hexagonal K6AsBi (P-6m2) was studied in MACE-MPA-0 (machine-learned potential), where its E_form equals -0.34 eV per atom.